First-principles data

formula; symmetry; functional; 450 nm reflectance [%]; 550 nm reflectance [%]; 633 nm reflectance [%]; 650 nm reflectance [%]
Al₂Ir₃Ti; P4/mmm, tetragonal; r²SCAN; 46; 48; 52; 53
Ir₃MgV₂; P4/mmm, tetragonal; r²SCAN; 59; 59; 61; 61
Ni5AlB2; Immm; r²SCAN; 48; 51; 60; 62
KLi₆O₆Zr; R3̄m, rhombohedral; r²SCAN; 4; 4; 2; 2
Ga₃Ni₄Zr; R3̄m, rhombohedral; r²SCAN; 43; 54; 54; 54
Nb12Zn3Al; Pmmm; r²SCAN; 58; 60; 63; 63
Ga₄PdRhSc₂; Amm2, orthorhombic; r²SCAN; 48; 46; 53; 54
Sc3PtAl3Ge2; P-62m; r²SCAN; 49; 52; 49; 49